Relaxed structures from a DFT study of interstitial Ni at the C core of the Frank partial of vacancy type in SiC (P63mc)

They can include metastable forms and reference structures, such as a clean host or a free molecule. Learned potentials proposed many of the starting structures, and made any amorphous part.

The defect in the dipole's cell (C360NiSi360), relaxed in r2SCAN:
721
Lattice="15.9459 -19.0004 0.0069 16.0182 19.0004 0.1043 0 0 12.3107" pbc="T T T"
Si 17.696 -13.53 0.029
C 17.712 -11.613 0.04
Si 15.938 -10.965 0.029
C 15.941 -9.072 0.038
C 14.211 -6.507 0.036
Si 7.285 -2.712 0.028
Si 3.541 0.34 0.014
Si 21.255 -10.838 0.055
C 21.254 -8.958 0.059
Si 19.473 -8.409 0.054
Si 24.805 -8.018 0.065
C 19.486 -6.526 0.066
Si 15.99 -5.931 0.055
Si 21.241 -5.846 0.072
C 16.041 -4.062 0.074
C 21.256 -3.984 0.086
Si 12.568 -3.377 0.051
Si 17.798 -3.433 0.088
C 17.864 -1.561 0.119
C 12.618 -1.534 0.096
Si 10.855 -0.944 0.103
Si 16.121 -0.939 0.111
Si 21.352 -0.91 0.135
Ni 7.653 -0.457 0.133
C 10.896 0.862 0.111
C 16.099 0.927 0.135
Si 9.086 1.13 0.064
Si 14.359 1.54 0.123
C 8.943 2.954 0.057
C 14.269 3.403 0.102
C 19.474 3.417 0.13
Si 10.708 3.779 0.082
Si 21.232 3.979 0.135
Si 16.011 4.053 0.111
C 10.673 5.63 0.076
Si 7.097 5.804 0.052
C 21.261 5.836 0.106
C 15.995 5.927 0.1
Si 12.447 6.386 0.085
Si 17.758 6.567 0.105
C 7.119 7.7 0.057
C 12.466 8.263 0.08
C 17.765 8.46 0.095
Si 10.659 8.7 0.07
Si 15.991 9.08 0.089
C 10.669 10.58 0.063
Si 19.522 1.55 0.187
C 21.259 0.917 0.278
C 25.258 0.459 1.36
Si 6.237 0.623 1.424
C 16.769 -16.737 1.539
C 13.225 -14.048 1.533
C 9.728 -11.134 1.536
C 7.949 -8.451 1.526
Si 11.529 -8.203 1.548
C 6.177 -5.754 1.518
Si 8.019 -5.446 1.508
C 8.112 -3.656 1.472
C 2.68 -2.875 1.516
Si 4.541 -2.279 1.516
Si 24.226 -1.1 1.542
Si 0.781 0.337 1.522
Si 27.182 0.525 1.508
C 18.602 -14.164 1.569
Si 15.021 -13.488 1.55
Si 20.381 -13.448 1.583
C 15.041 -11.573 1.564
C 20.391 -11.533 1.591
Si 18.598 -10.964 1.582
Si 13.286 -10.844 1.554
C 18.598 -9.071 1.589
C 13.279 -8.958 1.562
C 23.928 -8.717 1.603
Si 16.83 -8.448 1.581
Si 22.122 -8.274 1.6
C 16.851 -6.562 1.593
C 22.124 -6.412 1.609
C 11.55 -6.332 1.554
Si 13.356 -5.862 1.575
Si 18.614 -5.924 1.605
Si 23.874 -5.693 1.603
C 18.651 -4.054 1.623
C 13.419 -4.011 1.592
C 23.849 -3.876 1.599
Si 15.189 -3.427 1.611
Si 20.398 -3.394 1.631
Si 9.921 -3.283 1.563
Si 25.504 -2.965 1.6
C 29.122 -2.928 1.592
C 15.252 -1.558 1.634
Si 13.509 -0.938 1.624
C 4.511 -0.286 1.577
C 30.891 -0.3 1.599
C 13.493 0.912 1.639
Si 11.733 1.481 1.632
C 6.248 2.525 1.555
C 27.356 2.511 1.591
Si 2.642 2.914 1.553
Si 29.177 3.021 1.616
C 11.632 3.308 1.622
Si 8 3.389 1.613
Si 23.863 3.785 1.584
Si 13.378 3.981 1.633
C 8.009 5.279 1.603
C 23.921 5.626 1.602
C 13.351 5.837 1.627
C 18.626 5.925 1.647
Si 25.744 5.976 1.622
Si 9.764 6.13 1.614
Si 15.111 6.535 1.635
Si 20.403 6.495 1.644
C 9.793 8.008 1.61
Si 7.978 8.41 1.599
C 15.119 8.423 1.628
C 20.412 8.374 1.635
Si 23.987 8.675 1.628
Si 13.329 8.95 1.619
Si 18.655 9.073 1.635
C 13.326 10.85 1.61
C 18.651 10.973 1.63
Si 11.519 11.313 1.603
Si 22.197 11.357 1.63
Si 16.872 11.64 1.62
C 11.508 13.227 1.597
C 16.867 13.567 1.613
Si 13.233 14.096 1.597
Si 18.674 14.187 1.618
Si 14.987 16.761 1.599
C 9.908 -1.463 1.677
C 20.485 -1.537 1.666
Si 18.723 -0.934 1.661
C 18.678 0.928 1.712
Si 16.939 1.56 1.672
C 16.876 3.436 1.651
C 22.076 3.351 1.679
Si 18.623 4.051 1.664
C 8.396 -1.148 1.916
Si 22.154 1.509 1.858
C 8.031 0.25 1.966
Si 24.471 1.266 2.843
Si 7.427 -2.668 2.894
Si 5.376 -4.952 3.047
C 5.478 -2.954 3.029
C 14.03 -16.692 3.051
Si 15.859 -16.088 3.075
C 15.903 -14.164 3.09
Si 17.696 -13.529 3.106
Si 12.374 -13.315 3.073
C 17.712 -11.613 3.117
C 12.384 -11.408 3.09
Si 15.938 -10.964 3.107
Si 21.255 -10.837 3.133
Si 10.638 -10.612 3.079
C 15.941 -9.072 3.116
C 21.254 -8.958 3.136
C 10.619 -8.735 3.087
Si 14.184 -8.382 3.106
Si 19.473 -8.408 3.132
Si 24.805 -8.017 3.143
Si 8.866 -7.942 3.075
C 14.21 -6.506 3.117
C 19.486 -6.526 3.143
C 8.879 -6.082 3.071
C 24.809 -6.15 3.141
Si 15.989 -5.931 3.132
Si 21.241 -5.846 3.149
Si 10.699 -5.68 3.11
Si 26.532 -5.254 3.142
C 16.039 -4.061 3.149
C 10.777 -3.84 3.139
Si 12.577 -3.383 3.138
Si 22.994 -3.305 3.136
C 26.5 -3.327 3.138
Si 28.168 -2.328 3.124
C 23.152 -1.41 3.11
C 1.717 -0.302 3.062
C 28.058 -0.272 3.073
Si 3.557 0.351 3.098
Si 29.954 0.357 3.125
C 10.917 0.863 3.146
C 3.562 2.289 3.099
Si 5.346 3.035 3.118
C 24.684 3.082 3.105
Si 26.532 3.31 3.137
C 5.348 4.968 3.127
Si 7.096 5.805 3.143
C 7.119 7.702 3.139
Si 10.659 8.701 3.15
C 10.668 10.58 3.142
Si 14.185 11.561 3.149
C 14.165 13.502 3.139
Si 15.952 14.198 3.147
C 15.927 16.128 3.141
C 21.256 -3.984 3.163
Si 17.797 -3.432 3.163
C 17.862 -1.561 3.189
C 12.671 -1.544 3.162
Si 10.941 -0.941 3.155
Si 16.117 -0.939 3.175
Si 21.352 -0.91 3.212
C 16.093 0.927 3.195
Si 14.35 1.539 3.17
C 8.945 2.93 3.173
C 14.267 3.401 3.169
C 19.474 3.418 3.207
Si 10.7 3.768 3.161
Si 21.232 3.979 3.213
Si 16.009 4.052 3.183
C 26.593 5.227 3.16
C 10.672 5.623 3.154
C 21.261 5.837 3.186
C 15.994 5.927 3.176
Si 23.062 6.305 3.153
Si 12.445 6.383 3.163
Si 17.758 6.568 3.182
C 23.069 8.172 3.168
C 12.465 8.261 3.158
C 17.764 8.461 3.174
Si 21.317 8.931 3.175
Si 15.991 9.081 3.166
C 21.308 10.815 3.175
C 15.983 10.987 3.158
Si 19.557 11.589 3.165
C 19.571 13.523 3.158
Si 17.761 16.769 3.153
Si 9.09 1.074 3.251
Si 19.523 1.55 3.262
C 21.26 0.917 3.356
C 25.256 0.459 4.438
C 8.097 -3.448 4.531
C 16.764 -16.737 4.616
C 18.599 -14.16 4.647
C 13.225 -14.047 4.611
Si 15.022 -13.487 4.628
C 15.041 -11.572 4.643
C 9.726 -11.13 4.616
Si 13.285 -10.841 4.632
C 13.278 -8.956 4.642
C 7.949 -8.435 4.614
Si 11.528 -8.196 4.635
C 6.199 -5.696 4.596
Si 8.025 -5.315 4.577
C 2.678 -2.88 4.581
Si 4.529 -2.265 4.58
Si 24.224 -1.1 4.62
C 4.431 -0.309 4.649
Si 0.772 0.337 4.591
Si 27.182 0.526 4.586
Si 2.634 2.917 4.631
Si 20.372 -13.431 4.659
C 20.387 -11.522 4.668
Si 18.595 -10.96 4.66
C 18.597 -9.068 4.667
C 23.929 -8.718 4.681
Si 16.83 -8.446 4.659
Si 22.122 -8.275 4.678
C 16.851 -6.56 4.67
C 22.124 -6.412 4.686
C 11.552 -6.327 4.652
Si 13.358 -5.859 4.659
Si 18.614 -5.923 4.682
Si 23.873 -5.693 4.68
C 18.651 -4.053 4.699
C 13.423 -4.008 4.68
C 23.848 -3.876 4.677
Si 15.195 -3.427 4.692
Si 20.398 -3.394 4.707
Si 9.892 -3.096 4.655
Si 25.503 -2.965 4.677
C 29.123 -2.929 4.669
C 15.275 -1.561 4.71
C 20.484 -1.537 4.741
C 10.026 -1.243 4.735
Si 13.543 -0.937 4.695
Si 18.723 -0.934 4.734
C 30.886 -0.301 4.673
C 13.529 0.91 4.699
Si 11.781 1.48 4.679
Si 16.935 1.559 4.741
C 6.291 2.441 4.658
C 27.356 2.511 4.669
Si 29.177 3.021 4.694
C 11.648 3.305 4.687
Si 8.005 3.379 4.698
C 16.874 3.435 4.725
Si 23.863 3.785 4.663
Si 13.385 3.981 4.705
Si 18.622 4.05 4.74
C 8.006 5.274 4.69
C 23.921 5.627 4.681
C 13.355 5.837 4.703
C 18.625 5.925 4.723
Si 25.743 5.979 4.701
Si 9.764 6.122 4.694
Si 15.112 6.535 4.712
Si 20.402 6.496 4.723
C 9.793 8.003 4.689
Si 7.979 8.409 4.679
C 15.119 8.423 4.705
C 20.411 8.376 4.715
Si 23.987 8.686 4.712
Si 13.329 8.948 4.697
Si 18.655 9.077 4.71
C 13.326 10.849 4.687
C 18.653 10.981 4.703
Si 11.519 11.312 4.681
Si 22.213 11.39 4.707
Si 16.872 11.641 4.695
C 11.508 13.226 4.674
C 16.869 13.566 4.687
Si 13.233 14.096 4.674
Si 18.675 14.191 4.693
Si 14.988 16.76 4.674
C 8.812 -0.195 4.799
C 18.675 0.928 4.784
C 22.076 3.351 4.758
Si 22.152 1.509 4.937
C 7.484 -0.755 5.089
Si 6.11 0.505 5.086
Si 24.469 1.266 5.922
Si 7.263 -2.525 5.965
C 14.029 -16.693 6.129
C 8.86 -5.992 6.147
Si 5.353 -4.937 6.13
C 5.407 -2.967 6.116
C 1.677 -0.308 6.141
Si 15.857 -16.089 6.153
C 15.902 -14.164 6.168
Si 17.695 -13.529 6.185
Si 12.372 -13.312 6.15
C 17.712 -11.612 6.195
C 12.381 -11.403 6.167
Si 15.937 -10.963 6.185
Si 21.254 -10.836 6.212
Si 10.632 -10.601 6.157
C 15.941 -9.071 6.194
C 21.254 -8.957 6.214
C 10.606 -8.718 6.165
Si 14.186 -8.38 6.184
Si 19.473 -8.407 6.21
Si 24.806 -8.018 6.22
Si 8.857 -7.889 6.15
C 14.215 -6.505 6.196
C 19.486 -6.525 6.221
C 24.809 -6.15 6.219
Si 15.992 -5.93 6.211
Si 21.241 -5.846 6.227
Si 10.688 -5.615 6.179
Si 26.532 -5.254 6.219
C 16.044 -4.061 6.228
C 21.256 -3.983 6.241
C 10.75 -3.75 6.205
Si 12.579 -3.363 6.219
Si 17.801 -3.432 6.242
Si 22.993 -3.304 6.214
C 26.5 -3.327 6.215
Si 28.168 -2.329 6.201
C 12.731 -1.535 6.249
C 23.15 -1.41 6.188
Si 11.037 -0.89 6.246
C 28.058 -0.273 6.151
Si 3.485 0.334 6.176
Si 29.954 0.356 6.203
C 11.061 0.907 6.245
Si 14.365 1.54 6.247
C 3.552 2.288 6.174
C 8.955 2.875 6.227
Si 5.335 3.075 6.186
C 24.684 3.081 6.182
Si 26.532 3.31 6.214
C 14.27 3.402 6.246
Si 10.717 3.746 6.233
C 5.338 4.989 6.191
C 26.592 5.228 6.237
C 10.676 5.608 6.231
Si 7.095 5.809 6.219
Si 23.061 6.307 6.23
Si 12.448 6.378 6.24
C 7.117 7.703 6.218
C 23.067 8.176 6.245
C 12.465 8.258 6.235
C 17.764 8.462 6.248
Si 10.66 8.698 6.227
Si 15.991 9.081 6.242
C 10.669 10.578 6.219
C 21.312 10.835 6.247
C 15.983 10.987 6.233
Si 14.184 11.56 6.225
Si 19.554 11.591 6.242
C 14.164 13.501 6.215
C 19.561 13.52 6.235
Si 15.95 14.195 6.222
C 15.925 16.124 6.216
Si 17.755 16.763 6.229
C 17.872 -1.561 6.267
Si 16.131 -0.939 6.253
Si 21.349 -0.91 6.29
C 16.104 0.926 6.272
Si 9.257 1.027 6.278
Si 19.516 1.548 6.34
C 19.471 3.417 6.285
Si 21.231 3.979 6.291
Si 16.011 4.052 6.261
C 21.261 5.836 6.262
C 15.996 5.927 6.253
Si 17.758 6.568 6.258
Si 21.318 8.942 6.25
C 21.254 0.916 6.433
Si 6.096 0.606 7.446
C 25.257 0.458 7.516
C 16.762 -16.739 7.695
C 18.597 -14.163 7.727
C 13.224 -14.046 7.688
Si 15.02 -13.486 7.706
Si 20.372 -13.439 7.745
C 15.039 -11.57 7.72
C 20.387 -11.527 7.748
C 9.723 -11.128 7.691
Si 18.595 -10.961 7.738
Si 13.283 -10.838 7.709
C 18.598 -9.069 7.745
C 13.275 -8.95 7.717
C 7.947 -8.422 7.681
Si 16.831 -8.446 7.737
Si 11.524 -8.183 7.703
C 16.853 -6.56 7.749
C 11.546 -6.308 7.71
Si 13.358 -5.855 7.732
C 6.189 -5.679 7.676
Si 7.997 -5.23 7.672
C 8.023 -3.292 7.661
Si 9.852 -3.023 7.731
C 2.667 -2.882 7.666
C 29.122 -2.93 7.746
Si 4.512 -2.273 7.679
Si 24.224 -1.1 7.698
C 4.418 -0.307 7.721
Si 0.763 0.334 7.679
Si 27.182 0.525 7.664
C 6.252 2.52 7.735
C 27.356 2.51 7.747
Si 2.633 2.913 7.713
Si 23.862 3.784 7.739
C 23.93 -8.718 7.758
Si 22.122 -8.275 7.756
C 22.125 -6.412 7.764
Si 18.615 -5.922 7.761
Si 23.874 -5.693 7.758
C 18.652 -4.052 7.779
C 13.426 -4.007 7.753
C 23.848 -3.875 7.755
Si 15.2 -3.426 7.769
Si 20.398 -3.394 7.786
Si 25.503 -2.964 7.755
C 15.299 -1.562 7.793
C 20.483 -1.536 7.822
C 10.038 -1.177 7.79
Si 13.579 -0.931 7.785
Si 18.721 -0.935 7.817
C 30.881 -0.303 7.755
C 8.894 0.002 7.807
C 13.573 0.915 7.795
Si 11.843 1.5 7.788
Si 16.93 1.557 7.827
Si 29.176 3.021 7.772
C 11.66 3.317 7.778
Si 8.006 3.36 7.759
C 16.871 3.434 7.806
C 22.075 3.35 7.834
Si 13.394 3.987 7.787
Si 18.62 4.05 7.818
C 8.012 5.26 7.756
C 23.921 5.626 7.756
C 13.36 5.84 7.782
C 18.625 5.925 7.801
Si 25.742 5.98 7.777
Si 9.767 6.115 7.767
Si 15.115 6.536 7.789
Si 20.402 6.497 7.798
C 9.794 7.998 7.764
Si 7.98 8.409 7.755
C 15.12 8.424 7.782
C 20.41 8.378 7.787
Si 23.987 8.693 7.782
Si 13.329 8.948 7.774
Si 18.653 9.075 7.786
C 13.326 10.848 7.764
C 18.65 10.976 7.778
Si 11.519 11.312 7.758
Si 22.214 11.403 7.784
Si 16.87 11.639 7.772
C 11.507 13.226 7.751
C 16.863 13.564 7.764
Si 13.232 14.095 7.751
Si 18.667 14.186 7.772
Si 14.986 16.758 7.753
C 18.671 0.927 7.866
Si 22.15 1.508 8.013
C 7.522 -0.234 8.285
Si 24.47 1.266 9
C 14.029 -16.693 9.207
Si 15.856 -16.089 9.232
C 15.901 -14.164 9.245
Si 12.372 -13.313 9.227
C 12.381 -11.403 9.244
Si 10.632 -10.602 9.231
C 10.607 -8.719 9.234
Si 8.856 -7.895 9.216
C 8.857 -6.003 9.207
Si 10.685 -5.622 9.238
Si 5.333 -4.963 9.218
C 10.748 -3.761 9.249
C 5.371 -3.009 9.225
C 1.695 -0.309 9.221
C 28.058 -0.273 9.23
Si 17.694 -13.529 9.263
C 17.711 -11.612 9.273
Si 15.937 -10.963 9.262
Si 21.254 -10.835 9.288
C 15.941 -9.071 9.271
C 21.254 -8.957 9.292
Si 14.185 -8.38 9.26
Si 19.473 -8.407 9.287
Si 24.806 -8.018 9.298
C 14.214 -6.504 9.27
C 19.486 -6.525 9.299
C 24.81 -6.15 9.297
Si 15.992 -5.93 9.288
Si 21.241 -5.846 9.305
Si 26.533 -5.255 9.297
C 16.044 -4.061 9.308
C 21.256 -3.983 9.319
Si 12.578 -3.366 9.287
Si 17.8 -3.432 9.322
Si 22.994 -3.304 9.292
C 26.5 -3.327 9.293
Si 7.219 -2.608 9.312
Si 28.169 -2.329 9.279
C 12.743 -1.54 9.318
C 23.151 -1.41 9.266
Si 11.054 -0.896 9.314
Si 16.125 -0.94 9.347
Si 3.527 0.334 9.256
Si 29.953 0.355 9.284
C 11.108 0.904 9.346
Si 9.327 1.072 9.336
C 3.552 2.28 9.254
C 8.97 2.892 9.303
Si 5.34 3.034 9.276
C 24.683 3.081 9.26
Si 26.532 3.31 9.291
C 14.268 3.402 9.335
Si 10.723 3.757 9.318
Si 16.011 4.051 9.343
C 5.339 4.973 9.279
C 26.592 5.227 9.313
C 10.679 5.614 9.31
Si 7.091 5.803 9.287
C 21.26 5.836 9.338
C 15.995 5.926 9.332
Si 23.061 6.306 9.304
Si 12.45 6.381 9.318
Si 17.758 6.567 9.336
C 7.117 7.701 9.289
C 23.066 8.174 9.314
C 12.466 8.26 9.313
C 17.763 8.46 9.325
Si 10.66 8.698 9.303
Si 21.317 8.938 9.322
Si 15.991 9.08 9.32
C 10.669 10.578 9.296
C 21.307 10.828 9.318
C 15.981 10.985 9.311
Si 14.184 11.559 9.303
Si 19.547 11.581 9.319
C 14.162 13.5 9.293
C 19.545 13.503 9.315
Si 15.947 14.193 9.301
C 15.921 16.122 9.296
Si 17.75 16.761 9.312
C 17.867 -1.561 9.354
Si 21.35 -0.91 9.368
C 16.101 0.925 9.368
Si 14.362 1.539 9.354
Si 19.517 1.549 9.419
C 19.471 3.417 9.363
Si 21.23 3.978 9.368
C 21.255 0.916 9.511
C 7.433 -0.691 9.725
C 8.753 -0.311 10.612
C 25.257 0.458 10.594
C 7.945 -8.442 10.749
Si 27.182 0.525 10.742
C 16.763 -16.738 10.773
C 18.598 -14.162 10.802
C 13.225 -14.047 10.765
Si 15.021 -13.487 10.783
Si 20.371 -13.43 10.812
C 15.041 -11.572 10.797
C 20.386 -11.522 10.823
C 9.725 -11.132 10.766
Si 18.595 -10.96 10.815
Si 13.285 -10.842 10.786
C 18.597 -9.068 10.822
C 13.278 -8.956 10.793
C 23.929 -8.718 10.835
Si 16.83 -8.446 10.814
Si 22.122 -8.275 10.834
Si 11.528 -8.196 10.773
C 16.852 -6.561 10.826
C 22.125 -6.412 10.842
C 11.551 -6.326 10.77
Si 13.357 -5.858 10.807
Si 18.614 -5.923 10.839
C 6.179 -5.721 10.755
Si 23.874 -5.693 10.836
Si 8.005 -5.337 10.762
C 13.423 -4.007 10.827
C 23.848 -3.876 10.832
C 8.057 -3.478 10.767
Si 15.194 -3.426 10.847
Si 9.867 -3.118 10.787
Si 25.504 -2.965 10.833
C 2.651 -2.897 10.752
C 29.123 -2.929 10.825
Si 4.489 -2.31 10.773
C 9.993 -1.277 10.785
Si 24.225 -1.1 10.775
C 4.434 -0.335 10.788
C 30.889 -0.302 10.834
Si 0.777 0.335 10.754
C 6.284 2.407 10.784
C 27.356 2.51 10.825
Si 2.633 2.914 10.784
Si 29.177 3.02 10.85
Si 7.992 3.37 10.818
Si 23.862 3.784 10.816
C 8.004 5.27 10.823
C 23.921 5.626 10.833
Si 9.763 6.123 10.841
C 9.793 8.003 10.84
Si 7.979 8.409 10.83
C 13.326 10.849 10.843
Si 11.519 11.312 10.835
C 11.508 13.226 10.83
C 16.856 13.558 10.843
Si 13.233 14.095 10.83
Si 14.987 16.759 10.833
C 18.651 -4.054 10.857
Si 20.398 -3.394 10.864
C 15.266 -1.56 10.885
C 20.484 -1.536 10.901
Si 13.529 -0.937 10.886
Si 18.723 -0.934 10.898
Si 6.222 0.34 10.916
C 13.538 0.91 10.906
C 18.675 0.928 10.947
Si 11.796 1.486 10.908
Si 16.935 1.559 10.911
C 11.65 3.309 10.873
C 16.873 3.435 10.886
C 22.075 3.351 10.912
Si 13.388 3.984 10.872
Si 18.622 4.05 10.897
C 13.356 5.838 10.861
C 18.625 5.925 10.879
Si 25.743 5.978 10.853
Si 15.114 6.536 10.868
Si 20.402 6.494 10.875
C 15.12 8.424 10.86
C 20.41 8.374 10.863
Si 23.986 8.681 10.854
Si 13.33 8.949 10.852
Si 18.653 9.07 10.864
C 18.646 10.968 10.856
Si 22.205 11.376 10.861
Si 16.867 11.635 10.851
Si 18.657 14.173 10.854
Si 22.152 1.509 11.09
Si 24.47 1.266 12.077
C 14.03 -16.692 12.285
Si 15.859 -16.089 12.309
C 15.902 -14.164 12.323
Si 12.374 -13.316 12.305
C 12.384 -11.409 12.321
Si 10.638 -10.613 12.308
C 10.619 -8.737 12.312
Si 14.185 -8.383 12.337
Si 8.865 -7.949 12.29
C 8.878 -6.092 12.276
Si 10.694 -5.68 12.307
Si 5.333 -4.992 12.297
C 10.77 -3.834 12.308
C 5.386 -3.056 12.299
C 23.152 -1.41 12.344
C 1.711 -0.308 12.303
C 28.059 -0.273 12.308
C 3.559 2.285 12.322
Si 5.34 3.054 12.312
C 24.683 3.081 12.337
C 5.344 4.977 12.336
C 24.809 -6.15 12.374
Si 26.532 -5.254 12.375
Si 22.994 -3.305 12.37
C 26.501 -3.327 12.371
Si 28.169 -2.329 12.357
Si 29.956 0.356 12.361
Si 26.532 3.309 12.369
C 26.592 5.226 12.391
Si 23.062 6.304 12.383
C 23.069 8.17 12.394
Si 21.316 8.927 12.401
C 21.303 10.809 12.397
C 15.982 10.985 12.392
Si 14.185 11.56 12.382
Si 19.544 11.573 12.397
C 14.163 13.501 12.373
C 19.541 13.49 12.392
Si 15.949 14.195 12.381
C 15.924 16.125 12.377
Si 17.754 16.762 12.394
